{"compound": "diamond cubic Si", "space_group": "Fd-3m", "system": "complex formed by interstitial H and interstitial Fe, charge 0, spin 3/2, about Cs symmetry, nucleus: H with 1 Si at 1.58 Å, part of the defect, 3.47 Å from the atom with the most spin", "method": "HSE06", "smallest-magnitude principal value of the ¹H hyperfine tensor [MHz]": 4.99, "¹H A-tensor principal component of second-largest magnitude [MHz]": 5.04, "largest-magnitude principal value of the ¹H hyperfine tensor [MHz]": 9.94}
{"compound": "wurtzite AlN doped with 33.3% In on the cation sites", "system": "(0001) film at -3% biaxial strain, one quasi-random Al32In16N48 cell, single domain", "method": "LDA", "remark": "the same calculation in r2SCAN+rVV10 missed its lab check", "d33,f along the film normal [pm/V]": 2.26}
{"compound": "monoclinic Ga₂O₃", "system": "Au atom occupying a Ga lattice site, charge 0, on the Ga site with 6 O at 1.94 to 2.07 Å, atom: O with 2 Ga at 1.86 to 1.98 Å and 1 Au at 2.02 Å, 2.0 Å from the defect", "method": "PBEsol ΔSCF on r2SCAN geometries", "remark": "such values missed their lab check", "O 1s binding energy shift with respect to the corresponding site in the pristine bulk [eV]": 0.24, "O 1s core-level binding energy shift relative to the average over O sites in the perfect crystal [eV]": 0.02}
{"compound": "non-crystalline InGaZnO₄", "system": "O atom (bonded to 2 In and 2 Ga; to 1 In and 2 Ga without the defect; 3.62 Å from the defect) at an O vacancy (charge +2; the missing O was bonded to 2 Ga and 1 Zn; nearest metals Zn at 1.6 Å, Ga at 2.3 Å, Ga at 2.3 Å, Ga at 2.6 Å and Ga at 3.2 Å)", "method": "r²SCAN", "remark": "such values missed their lab check; a learned potential made the glass", "¹⁷O quadrupolar coupling constant C_Q [MHz]": 4.69, "electric-field-gradient (EFG) asymmetry η": 0.51}
{"compound": "N replacing O in amorphous Al₂O₃ between ruthenium (0001) electrodes", "system": "8.4 Å from the electrode's outer plane at interface 1, in the amorphous Al2O3, at a site bonded to 3 Al, 10.5×10¹³ per cm²", "method": "LAK", "remark": "one site in one model", "defect charge state with EF aligned to the electrode Fermi level [e]": -1, "Bader electrons gained by the electrode from the defect": -0.47, "atoms-in-molecules (AIM) net charge on the nitrogen atom [e]": -2.47}
{"compound": "MoO₂Br₂* on H-precovered Mo(321), 10.8 H nm⁻²", "system": "1.11 nm² cell", "method": "rev-vdW-DF2", "remark": "it may split as it lands; a ligand has nearly left the adsorbed molecule", "q_Bader(ads) [e]": -2.11, "change in surface work function after adsorption [eV]": -0.10, "highest harmonic vibrational frequency of the adsorbate [cm⁻¹]": 509}
{"compound": "cleavage of the Sb(SiH₃)–SiH₃ bond in gas-phase Sb(SiH₃)₂", "method": "PBE0-D3(BJ)//ωB97X-D3(BJ)", "remark": "not checked against measurements", "ΔE_diss(0 K) [eV]": 2.37}
{"compound": "WN", "space_group": "Pm-3m", "system": "Ru diffusing interstitially", "method": "r²SCAN", "Bader charge of Ru in the lowest-energy configuration [e]": 0.93, "magnetic moment of Ru in the lowest-energy state [μB]": 0.0, "ground-state relaxation volume [Å3]": 8.6, "shortest Ru–N interatomic distance in the most stable configuration [Å]": 2.09}
{"compound": "amorphous In-Ga-Zn-O (In:Ga:Zn = 2:1:1)", "system": "O atom (bonded to 2 In, 1 Ga and 1 Zn at 1.99 to 2.15 Å), defect-free, quenched sample 1", "method": "r²SCAN", "remark": "such values missed their lab check; a learned potential made the glass", "¹⁷O quadrupolar coupling constant C_Q [MHz]": 0.53, "electric-field-gradient (EFG) asymmetry η": 0.87}
{"compound": "GaAl7N8", "space_group": "Cm", "system": "P on Al's site, an ordered alloy, on the 4b site with 4 N neighbours at a mean 1.89 Å", "method": "r²SCAN", "QTAIM charge of the P atom with the defect in the +2 charge state [e]": 3.49, "QTAIM charge of the P atom with the defect in the 0 charge state [e]": 1.94, "QTAIM charge of the P atom with the defect in the -2 charge state [e]": 0.46}
{"compound": "4H-SiC", "space_group": "P6₃mc", "system": "Mg atom occupying a Si lattice site, 4H polytype, charge +1, spin 3/2, on the quasi-cubic site of Si, about C3v symmetry, nucleus: C with 3 Si at 1.86 Å and 1 Mg at 2.16 Å, with the most spin, mean of 4 alike", "method": "HSE06", "¹³C Fermi contact term a [MHz]": 13.2, "axial component b of the carbon-13 hyperfine tensor (A∥ = a + 2b) [MHz]": 14.6, "atomic spin population (Voronoi partitioning) [electrons]": 0.471, "local s-channel spin population (PAW-sphere projection) [electrons]": 0.014, "p-orbital spin population in the atom's PAW sphere [electrons]": 0.257}
{"compound": "aqueous-phase acidic hydrolysis of the silicon–nitrogen bond by H₃O⁺ in silicon nitride modeled as the Si(OH)₃-NH₂ cluster", "system": "4 further explicit waters, etchant at 1 mol/L, associative path", "method": "ωB97M-V/SMD//B3LYP-D4", "remark": "this method missed its lab check; the change with temperature is unreliable; ωB97M-V's Si-N barriers are far below those from measured etch rates", "Gibbs free energy barrier at 80 °C (largest rise from the reactants or any preceding minimum) [kJ/mol]": 28.8, "log10 k (Eyring, per bond, k in s⁻¹, 80 °C, 1 M etchant)": 8.6, "Gibbs free energy barrier at 160 °C (largest rise from the reactants or any preceding minimum) [kJ/mol]": 32.4, "log10 k (Eyring, per bond, k in s⁻¹, 160 °C, 1 M etchant)": 9.0}
{"compound": "non-crystalline Al₂O₃ on top of a single MoS₂ monolayer", "system": "added F atom (bonded to 1 Al at 1.66 Å; 0.8 Å into the amorphous Al2O3 from the interface) at an O dangling bond (backed by one Al) with F in place of the O (charge 0; 0.8 Å into the amorphous Al2O3 from the interface) in a stack", "method": "PBEsol ΔSCF on HSE06+D3(BJ) geometries", "remark": "atoms' shifts narrowly missed their lab check; one small model of the interface", "core-level F 1s binding energy (from the valence band maximum of monolayer MoS2, calibrated to one measured line) [eV]": 683.97}
{"compound": "W", "space_group": "Im-3m", "system": "I at a vacancy trap site, vacancies in equilibrium, under 1 bar of I2, if no compound forms", "method": "r2SCAN+rVV10 on rescaled r2SCAN geometries", "remark": "not checked against measurements", "log₁₀ solubility of I (I/host atomic ratio) at 100 °C": -72.9, "log₁₀ solubility of I (I/host atomic ratio) at 400 °C": -42.6, "log₁₀ solubility of I (I/host atomic ratio) at 800 °C": -28.4}
{"compound": "NiP", "space_group": "Pbca", "system": "r2SCAN structure, axes a < c < b", "method": "r2SCAN + Boltzmann transport with a constant mean free path", "remark": "this method missed its lab check; the mean Hall coefficient's sign depends on the scattering that is assumed; the bands' parts of the mean Hall coefficient nearly cancel, so unequal scattering could change even its sign", "ordinary low-field Hall coefficient RH for B ∥ a at 295 K (negative for electrons) [×10⁻¹⁰ m³/C]": 7.88, "low-field ordinary Hall constant at 295 K for a field applied along the b direction (positive if hole-like) [×10⁻¹⁰ m³/C]": 1.21, "RH (ordinary, B → 0, B ∥ c, T = 295 K, negative if electron-like) [×10⁻¹⁰ m³/C]": -7.71, "direction-averaged ordinary low-field Hall coefficient RH at 295 K (negative for electrons) [×10⁻¹⁰ m³/C]": 0.460}
{"compound": "monoclinic HfO₂", "space_group": "P2₁/c", "system": "S atom occupying an O lattice site, charge +1, spin 1/2, on the O site with 3 Hf at a mean 2.08 Å, about C1 symmetry, nucleus: O with 3 Hf at 2.06 to 2.15 Å, 3.0 Å from the atom with the most spin", "method": "r2SCAN on HSE06 geometries", "remark": "this charge is never the stable one; in a test radical the isotropic part was over 25% off the all-electron value", "¹⁷O isotropic hyperfine coupling constant [MHz]": -8.15, "axial component of the ¹⁷O hyperfine tensor, (A∥ − A_iso)/2 [MHz]": -4.37}